DFT results

orthorhombic CoCu2Zr3 (Cmmm, no. 65) by r²SCAN -> free-carrier plasma frequency 4.19 eV, root-mean-square Fermi velocity 4.60 ×10⁵ m/s, ρ·λ 13.7 ×10⁻¹⁶ Ω m², minimum plasma energy ħω_p 3.94 eV, maximum plasma frequency 4.43 eV, best-axis ρλ 12.0 ×10⁻¹⁶ Ω m²